Simulation summary

Formula; System; Method; Remark; EB(Si 2p3/2) (adsorbate-free surface E_vac = 0, calibrated to one experimental line) [eV]; Si 2p3/2 relative binding energy (substrate line set to zero) [eV]
Si(111), with one Cl on each top Si atom; "Si atom (in SiH3; bonded to 3 H, and to Cl of the surface) of reacted Si2H6 (split into SiH3 (on Si) and ClH3Si (with Cl from the slab, with no bond to the surface)), coverage 0.87 per nm²"; HSE06 ΔSCF on r2SCAN+rVV10 geometries; "its lab check passed, but had no case like this; other products may be lower"; 107.05; 1.83